Calculated properties

Task: estimate the scalar-relativistic PBE0 result for an isolated neutral Al–Sb atom pair (lowest electronic state found, head-on collision, by centre-of-mass energy) (remark: not checked against measurements; the basis may hold a barely bound electron too tightly).
Answer: internuclear separation at closest approach for E = 3000 eV 0.3646 Å

Task: estimate the PBEsol + Boltzmann transport with electron-phonon scattering result for LiMg2Tl in Fm-3m, No. 225 (remark: the same calculation in r2SCAN missed its lab check; the lattice has imaginary phonons at 295 K in one or more functionals).
Answer: resistivity due to electron-phonon scattering at 295 K 32.0 μΩ-cm and electron mean free path at 295 K, ρλ/ρ_ph 6.03 nm

Task: estimate the r2SCAN result for interstitial O in amorphous In-Ga-Zn oxide (In:Ga:Zn = 10:1:1) (at a site where it rests at charge 0 as a peroxide ion, with O bonded to In at 2.12 Å, Ga at 2.15 Å, and O bonded to In at 2.17 Å, In at 2.18 Å) (remark: a learned potential made the glass; not checked against measurements, and a related check on crystals missed; a single hole may be bound too weakly; one site in one model; a lower form of another sort isn't counted).
Answer: correlation energy U -0.40 eV

Q: What does r2SCAN+rVV10 give for pyridine adsorbed on hydroxylated rutile SnO2(110), with 4.7 terminal OH and 4.7 bridging OH per nm² (coverage 0.78 per nm², intact)?
A: The Bader net charge on the adsorbed molecule or its fragments is 0.07 e and the shift in the local vacuum level above the surface upon adsorption is -0.37 eV.

Task: estimate the RPBE on rev-vdW-DF2 geometries result for Y adatom on a free-standing 1H-NbS2 monolayer containing a single top-layer S vacancy (remark: not checked against measurements).
Answer: penetration barrier from above, relative to the landing site 2.69 eV and crossing barrier from the lower face to the upper face, with the landed adatom as initial state 2.91 eV

Task: estimate the r2SCAN result for a single interstitial Ge atom in a-TiN (relaxed from the largest voids, mean over sites) (remark: not checked against measurements; a learned potential made the glass; the glass settled further at some sites).
Answer: formation energy with μ_Ge = E(bulk Ge) 1.40 eV

Task: estimate the ωB97M-V/C-PCM//B3LYP-D4 result for aqueous-phase oxidation of the Ge-H bond in the GeH(GeH3)2-H cluster model of Ge by the HO2⁻ anion (6 further explicit waters, etchant at 1 mol/L, one-step oxidation) (remark: this method missed its lab check).
Answer: Gibbs energy change ΔG for forming the prereaction complex from the separated reactants at 25 °C 35.5 kJ mol⁻¹ and product-complex free energy at 25 °C, referenced to the free reactants -330.7 kJ mol⁻¹

Task: estimate the PBEsol ΔSCF on r2SCAN+rVV10 geometries result for an O atom (in C5HF6O2, which has no bond to the surface; bonded to C; accepting an H bond from N; one of 2 alike) of reacted hexafluoroacetylacetone (enol) (split into C5HF6O2 (with no bond to the surface) and H (on N)) on NH2/NH-terminated a-Si3N4 (4.3 NH2 nm⁻², 4.3 NH nm⁻²) (coverage 0.86 per nm²) (remark: not checked against measurements; one small patch, and a learned potential made the glass; the surface is metastable, as it has a lower form; other products may be lower).
Answer: core-level O 1s binding-energy shift (relative to O bonded to C in gaseous Hhfac) -3.67 eV